Simulation summary

orthorhombic Fe$_9$Mo$_3$Co$_2$ [Amm2] | PBEsol | atomic volume 11.8 Å³/atom
orthorhombic YMoN$_3$ [Ama2], (100) face, 3.7 Å film | HSE06 | calculated min. direct gap 2.391 eV
tetragonal Sc$_2$RuZn$_2$ [I4/mmm], (101) face, 6.3 Å film | HSE06 | work function 3.27 eV
MgPtIn, slab model of the (110) surface, about 11 Å thick, with Ga for the outermost In | HSE06 | calculated VBM–CBM gap 0.00 eV
monoclinic MgAu$_8$Al$_2$ [C2/m], (110) face, 7.7 Å film | HSEsol | calculated VBM–CBM gap 0.00 eV
In$_3$GaSe$_3$S, lead-for-gallium substitution (Pb$_\text{Ga}$) in a sheet, 1 in 4 | PET-OMat-S (machine-learned potential) | substitution energy 1.04 eV
CsRbSn4Br10 [I422] | SevenNet-0+D3(BJ) (machine-learned potential) | atomic volume 33.3 Å³/atom
tetragonal SrInP [P4/nmm], (100) face, 10.7 Å film | TM (remark: doubtful: it includes the strain energy of another functional's geometry) | specific surface energy 0.84 J/m²
Sr2SnRuO6 [C2/m] | MGGAC | net magnetic moment μ 0.20 μ_B/atom
tetragonal MgBeSi$_2$As$_4$ [I-4] | r2SCAN | atomic volume 21.2 Å³/atom
trigonal InAl$_3$As$_3$Sb [P3m1], neutral antimony-on-arsenic antisite defect (Sb$_\text{As}$) (next to 4 Al), 32-atom cell | GW (G0W0 from r2SCAN) | calculated largest energy gap near the Fermi level 1.347 eV | calculated ε(lowest unoccupied) − ε(highest occupied) 1.347 eV
K2PdS2, (100) film, about 9 Å thick, with Rb for the outermost K | r2SCAN | DOS within ~0.2 eV of E$_F$ 0.196 states/eV per atom
tetragonal Y$_3$PSb$_2$ [I4/mmm], (100) face, 8.4 Å film | HSE06 | work function 3.77 eV
trigonal Rb$_2$MgFeH$_6$ [P-3m1], (11-20) face, 11.9 Å film | LAK | electron affinity (EA) 1.53 eV
trigonal CoAgAl$_3$ [P3m1], tin-for-aluminum substitution (Sn$_\text{Al}$) (8-fold site), 1 in 18 | GAM | DOS within ~0.4 eV of E$_F$ 0.332 states/eV per atom
trigonal CsYSnCl$_6$ [P312], (11-20) face, 7.2 Å film | HSE12s | electron affinity (EA) 2.43 eV